Task: estimate the HSE06 with spin–orbit coupling result for Al0.1875Ga0.8125As0.5P0.5/GaAs0.8125P0.1875 on GaAs(001).
Answer: band offset CBM(second layer) − CBM(first layer) -0.136 eV, band offset VBM(first layer) − VBM(second layer) -0.202 eV, calculated energy gap of the first layer 1.80 eV and calculated energy gap of the second layer 1.46 eV

Q: What does HSE06 with spin–orbit coupling give for ZnxCd1−xSe (x = 0.4375)/Cd0.25Mg0.75S0.3125Se0.6875, (001) orientation, at the in-plane lattice constant of InP?
A: The band offset CBM(second layer) − CBM(first layer) is 0.641 eV, the band offset VBM(first layer) − VBM(second layer) is 0.710 eV, the calculated energy gap of the first layer is 1.68 eV and the calculated energy gap of the second layer is 3.04 eV.